DFT results

## rhombohedral SnGe9Si6 [R3m], neutral point defect Vac(Ge) (site 8 of 9), 48 atoms per supercell
r2SCAN meta-GGA results
mean outward displacement of first-shell atoms from the defect site: -0.309 Å
largest displacement magnitude among host-lattice atoms: 0.367 Å

## tetragonal TiAgAl2 [I-4m2], neutral point defect Vac(Ti), 36 atoms per supercell
r2SCAN meta-GGA results
mean outward displacement of first-shell atoms from the defect site: -0.041 Å
largest displacement magnitude among host-lattice atoms: 0.136 Å